Relaxed structures from a DFT study of interstitial C near the interface of SiO2 on the polar faces of 4H-SiC (model 3)

They can include metastable forms and reference structures, such as a clean host or a free molecule. Learned potentials proposed many of the starting structures, and made any amorphous part.

A periodic cell (C183H16O124Si238, charge +2), relaxed in HSE06:
561
Lattice="10.6704 11.089 0 -11.524 11.089 0 -0.2774 0.1456 26.3739" pbc="T T T"
C 4.107 4.498 0.591
C 3.262 7.499 0.575
C 5.499 9.698 0.614
C 7.571 11.882 0.631
C 3.673 15.581 0.635
C 2.847 18.562 0.593
C 0.031 0.053 0.73
C 1.95 2.186 0.748
C -0.978 3.019 0.724
C 1.144 5.226 0.745
C 6.306 6.722 0.738
C -5.588 9.63 0.686
C -3.499 11.872 0.684
C -6.502 12.611 0.7
C 4.579 12.628 0.712
C -1.404 14.099 0.739
C -4.4 14.853 0.667
C 6.685 14.854 0.696
C -1.81 5.97 0.791
C -4.795 6.704 0.783
C 0.327 8.174 0.8
C -2.584 8.973 0.82
C 8.51 8.979 0.82
C -8.691 10.408 0.821
C 2.398 10.417 0.834
C -0.397 11.143 0.758
C 1.519 13.274 0.767
C 0.718 16.308 0.759
C -2.234 17.053 0.8
C -0.099 19.257 0.795
Si -7.815 13.84 1.237
Si -1.319 1.27 1.266
Si 0.722 3.503 1.342
Si -2.258 4.25 1.329
Si 2.856 5.742 1.263
Si -6.092 7.935 1.321
Si 5.001 7.951 1.267
Si 7.172 10.182 1.348
Si -6.912 10.878 1.277
Si 4.158 10.907 1.292
Si -1.762 12.352 1.288
Si -4.795 13.114 1.313
Si 6.278 13.129 1.325
Si 3.263 13.848 1.271
Si -2.686 15.327 1.326
Si -5.685 16.073 1.29
Si 5.399 16.077 1.333
Si 2.424 16.83 1.288
Si -0.114 6.46 1.376
Si -3.077 7.204 1.361
Si 2.016 8.666 1.382
Si -0.874 9.446 1.421
Si -3.923 10.176 1.375
Si 0.286 14.587 1.354
Si -0.539 17.542 1.38
Si -3.499 18.288 1.353
Si 1.6 19.743 1.372
Si -1.292 20.534 1.413
Si -9.899 11.633 1.617
Si 1.183 11.637 1.635
C 0.742 3.501 3.227
C -2.249 4.239 3.215
C 2.881 5.736 3.169
C -3.085 7.215 3.24
C -6.093 7.939 3.211
C 5.006 7.956 3.166
C -3.932 10.158 3.244
C 7.157 10.167 3.215
C -6.932 10.885 3.192
C 4.163 10.89 3.194
C -1.799 12.363 3.207
C 9.292 12.364 3.181
C -4.801 13.111 3.199
C 6.294 13.109 3.199
C -7.805 13.852 3.16
C 3.287 13.85 3.183
C 0.314 14.587 3.241
C -2.677 15.324 3.217
C -5.67 16.073 3.18
C 5.423 16.068 3.211
C 2.451 16.82 3.191
C -3.514 18.305 3.229
C -0.103 6.46 3.255
C 2.036 8.668 3.262
C -0.923 9.426 3.293
C -0.529 17.548 3.257
C 1.611 19.755 3.257
C -1.349 20.516 3.281
C -9.913 11.631 3.404
C 1.182 11.631 3.421
Si 2.457 4.004 3.825
Si -3.527 5.477 3.846
Si 4.581 6.221 3.816
Si 6.719 8.434 3.836
Si -5.226 11.385 3.846
Si 5.868 11.387 3.846
Si -3.09 13.597 3.841
Si 8.008 13.601 3.834
Si -6.091 14.347 3.815
Si 5.001 14.346 3.832
Si 2.022 15.093 3.843
Si -3.954 16.562 3.835
Si 4.149 17.306 3.847
Si 0.309 1.794 3.898
Si -0.536 4.739 3.862
Si 1.606 6.945 3.872
Si -1.375 7.697 3.887
Si -4.378 8.432 3.857
Si -7.357 9.169 3.865
Si 3.737 9.171 3.857
Si -2.222 10.652 3.881
Si 8.876 10.652 3.862
Si -8.18 12.137 3.881
Si 2.908 12.138 3.896
Si -0.123 12.882 3.917
Si -0.966 15.824 3.866
Si 1.179 18.035 3.877
Si -1.801 18.784 3.88
Si 0.341 20.974 3.944
Si 0.763 9.886 3.955
C 2.464 4.003 5.726
C -3.52 5.475 5.737
C 4.588 6.222 5.714
C -4.376 8.427 5.747
C 6.72 8.43 5.728
C 3.741 9.174 5.75
C -5.223 11.382 5.739
C 5.873 11.383 5.734
C -3.088 13.599 5.736
C 8.01 13.601 5.727
C -6.081 14.347 5.713
C 5.015 14.344 5.724
C 2.034 15.089 5.74
C -3.948 16.564 5.728
C 4.158 17.305 5.737
C 0.32 1.788 5.775
C -0.525 4.741 5.752
C 1.612 6.952 5.761
C -1.377 7.695 5.774
C -7.358 9.174 5.756
C 0.762 9.9 5.824
C -2.229 10.646 5.77
C 8.867 10.648 5.751
C -8.193 12.135 5.765
C 2.902 12.133 5.777
C -0.107 12.875 5.793
C -0.954 15.827 5.756
C 1.184 18.04 5.765
C -1.805 18.784 5.765
C 0.336 20.99 5.812
Si -4.801 13.11 6.349
Si 6.298 13.111 6.347
Si -5.658 16.074 6.343
Si 0.76 3.515 6.379
Si -2.232 4.244 6.355
Si 2.891 5.723 6.37
Si -0.093 6.466 6.389
Si -3.089 7.201 6.372
Si -6.083 7.936 6.376
Si 5.015 7.937 6.365
Si 2.043 8.669 6.412
Si -0.954 9.414 6.418
Si -3.941 10.148 6.374
Si 7.157 10.148 6.362
Si -6.924 10.894 6.382
Si 4.172 10.893 6.383
Si -9.91 11.642 6.397
Si 1.184 11.641 6.412
Si -1.812 12.372 6.389
Si 9.288 12.374 6.374
Si -7.78 13.864 6.364
Si 3.314 13.862 6.375
Si 0.329 14.602 6.391
Si -2.661 15.33 6.357
Si 5.439 16.073 6.354
Si 2.46 16.81 6.381
Si -0.522 17.552 6.388
Si -3.517 18.288 6.359
Si 1.617 19.758 6.41
Si -1.379 20.504 6.404
C -2.22 4.248 8.233
C 7.162 10.139 8.247
C 9.296 12.369 8.246
C -4.8 13.106 8.231
C 6.299 13.107 8.227
C -7.785 13.861 8.245
C -2.65 15.335 8.237
C -5.658 16.074 8.23
C 5.439 16.073 8.237
C -3.508 18.29 8.241
C 0.769 3.514 8.266
C 2.89 5.725 8.261
C -0.083 6.476 8.278
C -3.079 7.202 8.253
C -6.083 7.932 8.262
C 5.015 7.933 8.254
C 2.043 8.674 8.3
C -0.947 9.419 8.307
C -3.937 10.138 8.261
C -6.929 10.89 8.263
C 4.168 10.89 8.263
C -9.912 11.643 8.289
C 1.183 11.641 8.304
C -1.805 12.367 8.262
C 3.31 13.86 8.254
C 0.338 14.6 8.278
C 2.46 16.811 8.269
C -0.513 17.561 8.275
C 1.615 19.762 8.295
C -1.373 20.507 8.291
Si -3.934 3.754 8.83
Si 7.589 11.871 8.848
Si -4.365 14.84 8.832
Si -0.1 0.057 8.916
Si 2.048 2.283 8.912
Si -0.942 3.004 8.864
Si 4.158 4.488 8.884
Si 1.189 5.24 8.908
Si -1.79 5.979 8.877
Si -4.784 6.711 8.868
Si 6.313 6.711 8.862
Si 3.314 7.438 8.923
Si 0.337 8.197 8.948
Si -2.649 8.914 8.923
Si -5.648 9.654 8.888
Si 5.45 9.656 8.877
Si -8.633 10.4 8.912
Si 2.464 10.401 8.921
Si -0.531 11.146 8.935
Si -3.512 11.869 8.864
Si -6.516 12.623 8.87
Si 4.582 12.624 8.869
Si 1.618 13.37 8.924
Si -1.374 14.09 8.876
Si 3.73 15.576 8.89
Si 0.758 16.325 8.914
Si -2.221 17.066 8.874
Si 2.886 18.525 8.924
Si -0.09 19.281 8.935
Si -3.074 20.001 8.906
C -0.937 2.995 10.741
C -3.924 3.757 10.693
C -4.772 6.713 10.744
C -3.516 11.854 10.736
C 7.586 11.86 10.716
C -4.359 14.842 10.695
C -5.2 17.805 10.741
C 4.151 4.489 10.779
C 1.188 5.245 10.808
C -1.768 5.984 10.761
C 3.309 7.435 10.837
C -2.635 8.903 10.835
C -5.649 9.643 10.774
C 5.452 9.651 10.763
C -8.635 10.403 10.806
C 2.466 10.407 10.818
C -11.628 11.153 10.823
C -0.535 11.154 10.845
C -6.525 12.62 10.755
C 4.576 12.623 10.752
C -9.47 13.378 10.819
C 1.625 13.375 10.833
C -1.37 14.078 10.754
C 3.725 15.574 10.784
C 0.757 16.327 10.812
C -2.2 17.07 10.758
C 2.88 18.517 10.833
C -0.077 19.292 10.85
C -3.058 19.99 10.815
C 0.348 8.214 10.869
Si -2.203 4.249 11.299
Si -5.216 4.985 11.299
Si -4.798 13.107 11.28
Si 6.306 13.113 11.263
Si -2.639 15.334 11.301
Si -5.645 16.075 11.3
Si 0.751 3.519 11.401
Si -3.065 7.157 11.429
Si -6.067 7.911 11.394
Si 5.034 7.923 11.388
Si -3.938 10.135 11.388
Si 7.169 10.139 11.357
Si -6.92 10.887 11.392
Si 4.183 10.893 11.389
Si -9.909 11.649 11.425
Si 1.185 11.647 11.443
Si -1.854 12.38 11.428
Si 9.252 12.384 11.4
Si 0.317 14.603 11.411
Si -3.493 18.246 11.424
Si 2.882 5.704 11.477
Si -0.075 6.482 11.458
Si -9.038 8.694 11.485
Si 2.061 8.7 11.5
Si -0.942 9.439 11.516
Si -7.756 13.868 11.464
Si 3.341 13.865 11.47
Si 2.452 16.789 11.477
Si -0.506 17.565 11.454
Si -1.358 20.52 11.482
C -2.169 4.261 13.125
C -5.23 4.987 13.116
C -4.803 13.084 13.09
C 6.306 13.096 13.073
C -2.611 15.346 13.122
C -5.663 16.084 13.117
C 7.169 10.118 13.23
C 0.724 3.529 13.283
C -6.06 7.867 13.273
C 5.047 7.897 13.269
C -3.951 10.105 13.264
C -6.9 10.878 13.278
C 4.214 10.894 13.282
C -9.908 11.684 13.307
C 1.187 11.679 13.329
C 9.201 12.396 13.324
C 0.288 14.609 13.293
C 2.878 5.687 13.447
C -0.048 6.499 13.376
C -3.058 7.104 13.354
C -9.003 8.722 13.422
C 2.1 8.734 13.448
C -1.909 12.393 13.356
C -7.72 13.875 13.448
C 2.446 16.765 13.442
C -0.479 17.577 13.373
C -3.487 18.2 13.354
C -1.342 20.542 13.428
C -0.937 9.465 13.479
C 3.379 13.868 13.46
Si 5.931 11.43 13.736
Si 0.253 1.805 13.819
Si -2.796 2.66 13.832
Si -4.346 8.344 13.838
Si 6.766 8.369 13.821
Si -5.194 11.42 13.773
Si -0.184 12.888 13.841
Si -3.237 13.748 13.85
Si -0.563 4.774 13.881
Si -3.546 5.268 13.858
Si 4.649 6.155 13.86
Si 8.828 10.654 13.919
Si -8.156 12.114 13.91
Si 2.939 12.109 13.926
Si -5.868 14.394 13.878
Si 5.234 14.392 13.871
Si -1.007 15.854 13.879
Si -3.98 16.356 13.867
Si 4.214 17.212 13.878
Si 2.4 3.92 14.037
Si 1.657 7.007 14.042
Si -1.374 7.687 14.007
Si -7.229 9.152 13.967
Si 3.881 9.177 13.973
Si -10.277 9.996 14.042
Si -2.317 10.664 14.001
Si 1.968 15.005 14.039
Si 1.229 18.089 14.03
Si -1.795 18.777 13.991
Si 0.808 9.997 14.074
C -3.917 3.73 15.084
C -4.355 14.826 15.091
O 0.079 1.885 15.43
O -5.077 11.632 15.391
O 6.128 11.647 15.361
O -0.844 4.868 15.522
O 4.89 6.011 15.476
H -1.395 7.653 15.489
O -4.375 8.213 15.463
O 6.774 8.352 15.457
O -8.111 11.934 15.534
O -0.325 12.957 15.456
O -1.319 15.931 15.511
O 4.43 16.936 15.498
H -1.809 18.771 15.473
O -6.854 9.101 15.602
O 4.286 9.185 15.615
O 8.583 10.623 15.574
O -2.641 10.677 15.636
O 2.981 11.889 15.553
O 2.046 3.643 15.672
O 1.74 7.209 15.688
O -10.096 10.248 15.69
O 0.989 10.24 15.733
O 1.633 14.727 15.674
O 1.339 18.299 15.669
H -3.903 3.754 16.168
H -4.351 14.819 16.176
Si 7.259 11.078 16.349
Si 1.006 2.65 16.498
Si -5.527 8.697 16.487
Si 5.62 8.796 16.488
Si -3.994 11.084 16.454
Si 0.585 13.754 16.514
Si -9.144 11.257 16.573
Si 1.932 11.253 16.612
Si -0.539 4.901 17.104
Si 4.76 6.112 17.069
Si -1.022 15.99 17.095
Si 4.254 17.085 17.088
Si 1.872 6.798 17.244
Si 1.413 17.872 17.225
O -4.789 9.911 17.269
O 6.396 10.034 17.282
O 7.718 12.347 17.299
O -9.847 12.532 17.317
O 1.281 12.559 17.345
O -0.016 3.419 17.502
O 3.231 5.999 17.51
O -5.844 7.461 17.495
O 5.319 7.585 17.511
O -3.637 12.268 17.477
O -0.418 14.543 17.505
O 0.133 16.997 17.497
O 2.717 16.978 17.495
O 0.659 5.837 17.56
O -8.41 10.532 17.801
O 4.476 12.339 17.759
O -6.015 15.977 17.782
O 2.658 10.545 17.879
O 4.939 15.852 17.914
O -1.728 5.497 18.041
O -2.213 16.59 18.025
O 1.799 7.902 18.434
C 5.403 12.275 18.365
O 1.386 18.955 18.427
Si 7.261 12.901 18.696
O 6.779 14.389 18.938
Si -3.95 12.759 18.959
O -4.529 14.268 19.001
Si -5.825 15.211 19.189
Si 5.382 15.214 19.317
Si -1.485 6.313 19.445
O -0.6 7.682 19.414
Si -8.551 10.554 19.41
Si -1.907 17.374 19.438
O -1.028 18.752 19.434
Si 2.611 10.53 19.496
O -7.094 14.306 19.629
Si 0.89 8.242 19.74
O -5.017 11.777 19.693
Si 0.47 19.324 19.723
O -9.971 9.849 19.833
O -2.56 12.722 19.791
O -2.949 6.776 19.916
O -7.304 9.648 19.923
O 1.207 9.84 19.942
O 8.064 12.238 19.87
O 3.931 9.674 19.959
O -8.491 12.054 20.031
O 4.447 14.053 19.985
O -3.357 17.791 20.007
O 2.796 12.01 20.183
O -5.574 16.352 20.307
O -5.033 5.261 20.396
O -1.124 16.283 20.361
O -0.791 5.245 20.465
O -5.251 7.923 20.474
O 5.921 7.924 20.606
Si -7.714 13.289 20.74
Si -4.302 6.666 20.765
Si -4.748 17.644 20.794
Si -6.353 8.975 21.035
Si 3.513 13.19 21.032
Si 4.749 8.899 21.123
O 1.265 7.62 21.193
O 0.923 18.741 21.18
Si -5.276 11.717 21.301
Si 8.402 12.605 21.421
Si -2.509 12.813 21.396
O -1.761 3.023 21.504
O -6.536 12.657 21.654
O -8.667 14.124 21.737
Si -0.859 4.352 21.804
O -5.55 10.189 21.756
O 2.525 14.18 21.789
O -2.153 14.315 21.83
Si -1.187 15.601 21.818
O 3.729 8.04 22.001
O -7.288 8.131 22.034
O 5.464 10.064 22.039
O 9.538 11.622 21.966
O -1.428 11.796 22.021
O -3.957 12.357 21.986
O 2.608 5.658 22.109
O 2.34 16.799 22.1
O 6.999 12.275 22.178
O 4.432 12.488 22.2
O -3.929 6.526 22.327
Si 2.362 7.239 22.311
Si 2.034 18.382 22.302
O 0.578 3.997 22.435
O 0.252 15.211 22.413
O -4.419 17.408 22.363
Si 2.188 4.19 22.631
Si 5.646 11.537 22.614
Si 1.835 15.369 22.649
O -1.86 16.686 22.794
O -1.672 5.163 22.916
O -2.342 9.677 23.285
O -2.655 20.593 23.289
Si 9.527 10.97 23.437
Si -3.287 17.007 23.431
Si -2.908 6.012 23.452
Si -1.607 11.109 23.465
O 1.956 7.616 23.869
O 1.616 18.675 23.875
O -11.211 11.104 24.085
O -0.131 11.078 24.122
O 2.666 4.157 24.198
O -2.282 7.286 24.2
O 2.211 15.288 24.232
Si -2.963 8.719 24.428
O 5.818 11.27 24.361
O 8.54 11.799 24.414
O -3.719 15.85 24.435
O -3.012 18.271 24.384
O 6.48 8.808 24.47
O -2.505 11.97 24.486
Si -3.432 19.786 24.454
O -3.653 5.155 24.573
O -4.562 8.537 24.58
O 3.939 9.1 24.632
O 6.864 13.641 24.638
O -6.257 15.272 24.594
O 4.009 6.4 24.73
O -7.067 9.032 24.686
O -5.077 11.009 24.666
O -4.535 13.443 24.691
O 4.742 15.022 24.671
O 3.664 17.427 24.771
Si 3.118 7.725 25.046
Si 3.878 4.813 25.092
Si -7.896 7.684 25.062
Si 3.44 15.86 25.146
Si -5.655 9.599 25.214
Si 5.323 9.701 25.155
Si -3.949 12.055 25.209
Si 7.205 12.187 25.187
Si -4.799 14.927 25.188
Si 6.252 15.013 25.24
Si -10.687 11.498 25.563
Si 0.386 11.495 25.583
O 1.364 1.976 25.718
O 0.944 13.059 25.74
O -2.496 9.385 25.814
O 8.58 9.38 25.812
O -9.354 10.553 25.782
O 1.738 10.558 25.799
H -1.208 3.207 26.001
H 0.806 5.365 26.022
H 6.06 6.85 26.017
H -6.767 12.739 25.976
H 4.283 12.78 25.988
H -1.642 14.267 26.016
H 0.39 16.446 26.036
H -2.05 6.144 26.076
H -5.052 6.842 26.064
H 0.044 8.335 26.078
H -2.474 17.208 26.086
H -0.373 19.41 26.073
